* second transition state in the aqueous cleavage of the Ga-N bond of Ga(OH)F(H2O)-NHGa(OH)2(H2O) (a cluster model of GaN) by H2O2 (keeping its O-O bond), 3 further explicit waters, etchant at 1 mol/L, a path on which the metal first binds the new group; at this point: Ga-N breaks: ωB97M-V/SMD//B3LYP-D4 Wiberg index of the scissile Ga–N bond to the leaving group 0.10, q$_{IAO}$(central Ga) 1.37 e, IAO partial charge of the leaving nitrogen atom -0.99 e